Q: What does DFT-LDA give for a (0001)-oriented slab of intermetallic Rh2Co (t_film ≈ 13 Å, surface ∥ parent {111}_cubic, outermost Rh → Ag)?
A: The density of states within about 0.2 eV of the Fermi level is 1.113 states/eV per atom, the spin polarisation near the Fermi level is -21.92 % and the largest spin moment on one atom is 1.746 μB.

Task: estimate the r²SCAN result for an intermetallic PdAuAl4(101) slab [P4/mmm] (t_film = 6.9 Å).
Answer: density of states within about 0.2 eV of the Fermi level 0.522 states/eV per atom

Q: What does r²SCAN give for a (11-20) film of Ba3Au (about 14 Å thick, with Ag for the outermost Au)?
A: The work function is 2.43 eV.

Q: What does HSE give for the neutral V(Ni) defect (4-fold site) in silver nickel telluride (AgNi5Te8) [I-4m2] (28-atom supercell, referenced to the pure elements) (remark: doubtful: it includes the strain energy of another functional's geometry)?
A: The formation energy is 0.06 eV.

Q: What does PET-MAD-S 1.6 (machine-learned potential) give for Si substituting for As in Na2RaAs2 [I4/mmm] (1 in 18)?
A: The substitution energy is 1.82 eV.

Q: What does HSE give for BaMg2P2 [I4/mmm]?
A: The computed widest gap near the Fermi level is 1.310 eV and the computed gap between filled and empty levels is 1.310 eV.

Q: What does r²SCAN give for Zr2PtPdGa2 [P-6m2]?
A: The density of states within about 0.2 eV of the Fermi level is 0.575 states/eV per atom.

Q: What does PET-OMat-S (machine-learned potential) give for the Pb(Mo) defect in intermetallic Zr6MoAg [C2/m] (sublattice concentration 1/4)?
A: The substitution energy is -0.44 eV.

Q: What does r2SCAN+D3(BJ) give for Se substituting for S (site 6 of 6) in HfTiPtS6 [P3m1] (1 in 24)?
A: The computed widest gap near the Fermi level is 0.437 eV and the computed gap between filled and empty levels is 0.437 eV.

Task: estimate the r2SCAN+D3(BJ) result for an intermetallic SrNbIr(100) slab [P4/nmm] (t_film = 6.8 Å).
Answer: surface energy 1.62 J/m²

Task: estimate the GGA-PBEsol result for the (110) surface of CoPtNi2Al2 [P4mm] (6.0 Å film).
Answer: magnetic moment 0.24 μB per atom

Task: estimate the HSE result for the Mn(Ir) defect in intermetallic V6IrNi [Pm-3] (sublattice concentration 1/4).
Answer: substitution energy 3.32 eV

Q: What does BEEF-vdW give for the Sn(As) defect (next to 3 Ga and 1 In) in InGa3N2As2 [Pm] (sublattice concentration 1/8) (remark: doubtful: it includes the strain energy of another functional's geometry)?
A: The substitution energy is 1.70 eV.

Q: What does r2SCAN+SOC give for Au substituting for Cu (site 1 of 3) in Ca2Cu4Ga3Si [P-4m2] (25% Au) (remark: doubtful)?
A: The density of states within about 0.4 eV of the Fermi level is 0.374 states/eV per atom.

Q: What does GGA-PBEsol give for a (110)-oriented surface of silver zinc telluride (AgZnTe2) [I-42d] (t_film = 6.6 Å)?
A: The computed band gap is 0.00 eV.

Q: What does DFT-LDA give for cobalt platinum nickel silicide (CoPtNi2Si5) [P3m1] (remark: doubtful: it includes the strain energy of another functional's geometry)?
A: The formation energy is -0.48 eV per atom.

Measurements on MgF2 (P42/mnm) find a C44 of 55.2 GPa (single crystal, 298 K, ultrasonic pulse), a Poisson's ratio of 0.26 (rutile, single crystal), a longitudinal speed of sound of 7.41 km/s (rutile, polycrystal, 298 K, ultrasonic pulse), a transverse speed of sound of 4.14 km/s (rutile, polycrystal) and a Debye temperature of 535 K (tetragonal, single crystal).
Task: estimate the r²SCAN result for sellaite (MgF2).
Answer: elastic constant C44 56.75 GPa, Poisson's ratio (Hill average) 0.278, longitudinal speed of sound in a polycrystal 7.484 km/s, transverse speed of sound in a polycrystal 4.153 km/s and elastic Debye temperature 622.2 K

Q: What does PBEsol+DMFT give for Ni substituting for Fe in Cr6MnFe [P4/mmm] (1 in 4)?
A: The largest lasting moment of a d shell in the paramagnet is 1.681 μB and the largest instantaneous moment of a d shell is 2.503 μB.

Q: What does HSE give for intermetallic W6CoNi3Al6 [P-6] (remark: doubtful: it includes the strain energy of another functional's geometry)?
A: The energy of mixing from W3Co2Al3 and W3Ni2Al3 in the P-62m structure is 9.366 meV/atom.

Task: estimate the r²SCAN result for Pt3Ni2Au [P4/mmm] (remark: doubtful: it includes the strain energy of another functional's geometry).
Answer: formation energy -0.07 eV per atom

Task: estimate the r2SCAN+rVV10 result for Al substituting for Sn in Ag2InSnTe4 [I-42m] (1 in 4).
Answer: density of states within about 0.4 eV of the Fermi level 0.204 states/eV per atom

Q: What does PBEsol+DMFT give for the Ru(Fe) defect in manganese iron silicide (Mn3FeSi4) [R3] (sublattice concentration 1/4)?
A: The largest lasting moment of a d shell in the paramagnet is 0.665 μB and the largest instantaneous moment of a d shell is 1.953 μB.

Q: What does DFT-LDA give for Li substituting for Zn in B2 YbZn [Pm-3m] (1 in 16) (remark: doubtful: it includes the strain energy of another functional's geometry)?
A: The substitution energy is 0.85 eV.

Task: estimate the HSE result for a (100)-oriented surface of potassium lithium scandium chloride (K2LiScCl6) [I4/m] (t_film = 3.4 Å).
Answer: mean distance to the nearest neighbour 2.460 Å, distance between the film's outermost nuclei 2.318 Å and shortest distance between two atoms 2.232 Å

Q: What does HSE give for a (100)-oriented slab of barium aluminum sulfide (BaAl2S4) (around 8 Å in thickness, indices relative to the ordered structure's axes, outermost S exchanged for O)?
A: The electron affinity is 2.09 eV.

Q: What does r²SCAN give for a neutral Te vacancy (next to 3 Ga) in CuGa5Te8 [P-42m] (28-atom cell)?
A: The mean outward shift of the defect site's first shell of neighbours is -0.572 Å and the largest shift of a host atom is 1.072 Å.

Task: estimate the SevenNet-0 (machine-learned potential) result for intermetallic Fe4CoAl2 [R-3m].
Answer: shear modulus (Hill average) 62.41 GPa, Young's modulus (Hill average) 164.1 GPa, elastic constant C11 258.4 GPa, elastic constant C12 109.1 GPa, elastic constant C13 75.12 GPa and elastic constant C33 288.9 GPa

Q: What does r²SCAN give for Heusler TiPd2Sn [Fm-3m]?
A: The formation energy is -0.62 eV per atom.

Task: estimate the r²SCAN result for In2Al3GaP4As2 [C2].
Answer: hole mass (harmonic mean over directions) 0.264 m_e, shear modulus (Hill average) 42.74 GPa, Young's modulus (Hill average) 108.3 GPa, energy of mixing from InAl2P2As and InGa2P2As in the Imm2 structure 3.571 meV/atom, Poisson's ratio (Hill average) 0.267 and Vickers hardness (empirical estimate) 6.453 GPa

Task: estimate the r2SCAN+D3(BJ)-ATM result for a neutral He interstitial in Cs2ZnS2 [Ibam] (30-atom cell, from the pure elements).
Answer: formation energy 0.18 eV

Q: What does HSE give for a (11-20)-oriented surface of yttrium indium selenide (YInSe2) [R3m] (t_film = 8.1 Å)?
A: The computed band gap is 2.12 eV.

Q: What does GGA-PBEsol give for the (100) surface of IrRh2Co4 [C2/m] (12.7 Å film)?
A: The work function is 4.75 eV.